low-density amorphous structure of InGaZnO4 at 5.24 grams per cubic centimetre, In atom (bonded to 6 O; 3.39 Å from the defect) at an O vacancy holding one H (charge -1; as H on metal; the missing O was bonded to 2 Ga and 1 Zn; nearest metals Ga at 1.4 Å, Ga at 1.4 Å, Zn at 1.9 Å, Ga at 3.8 Å and In at 3.8 Å); r²SCAN (remark: such values missed their lab check, which had only other elements; a learned potential made the glass; metals trap two of the electrons, and in HSE06 such forms are almost never as stable as charge +1); ¹¹⁵In quadrupolar coupling constant C_Q: -128 MHz; EFG asymmetry parameter η: 0.87